First-principles data

With r2SCAN, we obtain for CuGd3S7Si (#173) a u_rms,∥c(S, 298 K) of 0.089 angstrom and a S RMS displacement ⊥ c at 298 K of 0.085 angstrom. With r2SCAN, we obtain for rhombohedral erbium oxyfluoride a u_rms,∥c(Er, 298 K) of 0.062 angstrom, an Er RMS displacement ⊥ c at 298 K of 0.061 angstrom, a u_rms,∥c(O, 298 K) of 0.073 angstrom, an O RMS displacement ⊥ c at 298 K of 0.070 angstrom, a u_rms,∥c(F, 298 K) of 0.083 angstrom and a F RMS displacement ⊥ c at 298 K of 0.087 angstrom. Calculations on GeInIrO6 (#163) with r2SCAN yield a u_rms,∥c(In, 298 K) of 0.061 angstrom, an In RMS displacement ⊥ c at 298 K of 0.063 angstrom, a u_rms,∥c(Ge, 298 K) of 0.071 angstrom, a Ge RMS displacement ⊥ c at 298 K of 0.056 angstrom, a u_rms,∥c(Ir, 298 K) of 0.057 angstrom and an Ir RMS displacement ⊥ c at 298 K of 0.049 angstrom. Calculations on HfZr2C3 (P-3m1) with r2SCAN yield a u_rms,∥c(Hf, 298 K) of 0.047 angstrom, a Hf RMS displacement ⊥ c at 298 K of 0.048 angstrom, a u_rms,∥c(Zr, 298 K) of 0.048 angstrom, a Zr RMS displacement ⊥ c at 298 K of 0.048 angstrom, a u_rms,∥c(C, 298 K) of 0.059 angstrom and a C RMS displacement ⊥ c at 298 K of 0.059 angstrom.